DFT results

| Formula | System | Method | Remark | Result |
|---|---|---|---|---|
| amorphous HfO2 surface with an OH density of 6.7 nm⁻² | reaction O-[C6H11]* + MoO2Cl2 → O-MoOCl2(O[C6H11])* at a full inhibitor layer of 3-hexyne (bound by hexyne + H* → C6H11*; 2.5 per nm²), less one molecule per cell,, surface cell area 1.19 nm² | HSE06-D3(BJ)//r2SCAN+rVV10 | not checked against measurements; from a constrained structure, not a true saddle; one patch of a glass that a learned potential made | E_TS − E(separated reactants) 0.73 eV; activation barrier from the adsorbed state 1.77 eV |
| clean TiN(100) surface | reaction Ru(cymene)(chd) → Ru(cymene)* + chd* (Ru(cymene)(chd) = (1,3-cyclohexadiene)(p-cymene)ruthenium) at a full inhibitor layer of acetylacetone (enol) (bound by Hacac → C5H7O2* + ½ H2; 3.4 per nm²), less one molecule per cell,, surface cell area 1.78 nm² | rev-vdW-DF2//r2SCAN+rVV10 | not checked against measurements; from a constrained structure, not a true saddle | E_TS − E(separated reactants) 4.64 eV |